MoNiAs (space group P-62m), (10-10) surface, 10.3 Å film; PBEsol; density of states within about 0.2 eV of the Fermi energy 0.728 states/eV per atom
MoNi2, (001) film, about 11 Å thick; LDA; density of states within about 0.2 eV of the Fermi energy 1.042 states/eV per atom
NNi8 (space group Fm-3m, cubic); HSE06 (remark: doubtful: the cells may be in different spin or electronic states, so their differences needn't come from the stated change); density of states within about 0.2 eV of the Fermi energy 0.326 states/eV per atom; spin polarization near the Fermi level -69.08 %
BaPdSi3 (100) (space group I4mm, tetragonal), 6.6 Å film; r2SCAN+SOC; density of states within about 0.2 eV of the Fermi energy 0.529 states/eV per atom
ordered LaAs0.5Sb0.5, (110) slab, about 9 Å thick ({100} on the underlying cubic axes); PBEsol; density of states within about 0.2 eV of the Fermi energy 0.076 states/eV per atom
GeInN2Ti4 (11-20) (space group P-6m2, hexagonal), 6.0 Å film; r2SCAN+SOC; density of states within about 0.2 eV of the Fermi energy 0.526 states/eV per atom
Sr2Pt2Sn (space group C2/c), (010) surface, 8.9 Å film; rev-vdW-DF2; density of states within about 0.2 eV of the Fermi energy 0.514 states/eV per atom
Au8Sn (space group I4/mmm, tetragonal); LDA (remark: doubtful); density of states within about 0.2 eV of the Fermi energy 0.283 states/eV per atom
Pd3Ti4V (110) (space group P4/mmm, tetragonal), 6.1 Å film; HSE06; density of states within about 0.2 eV of the Fermi energy 0.728 states/eV per atom
MgNi2Al (space group Fm-3m), (110) surface, 6.2 Å film; HSE06; density of states within about 0.2 eV of the Fermi energy 0.433 states/eV per atom
NiScTi (001) (space group Pnma, orthorhombic), 3.7 Å film; PBEsol; density of states within about 0.2 eV of the Fermi energy 1.535 states/eV per atom
IrMoTaTi, (110) slab, about 9 Å thick, with Rh for the outermost Ir; PBEsol; density of states within about 0.2 eV of the Fermi energy 0.684 states/eV per atom